Computed values

According to PW6B95-D3(BJ)//ωB97X-D3(BJ), an intermediate in the gas-phase ligand-exchange reaction YCl3 + AlI3 → YCl2I + AlClI2 (on the singlet surface, new bonds made with the old ones still present) (remark: not checked against measurements) has an enthalpy change from the free reactants at 298 K of -169.0 kJ mol⁻¹. According to PW6B95-D3(BJ)//ωB97X-D3(BJ), an intermediate of the gas-phase ligand exchange TiHCpCl2 + BH3 → TiH2CpCl + BH2Cl (on the singlet surface, new bonds made with the old ones still present) (remark: not checked against measurements) has an enthalpy change from the free reactants at 298 K of -99.9 kJ mol⁻¹.